Simulation summary

Crystal & Space group & System & Theory & Result \\
\hline
orthorhombic La$_2$Si$_5$ & Cmmm & - & r²SCAN+rVV10 & bulk modulus 75 GPa \\
BaMg10Al2 & Fmmm & (100) surface & r²SCAN & E$_{vac}$ − E$_F$ 3.6 eV \\
tetragonal Y$_2$SiSe & I4$_1$/amd & - & r²SCAN+rVV10 & shear modulus 51 GPa; Young modulus 125 GPa \\
GaSnO2 & R-3m & - & r²SCAN & cell volume per atom 13 Å^3/atom \\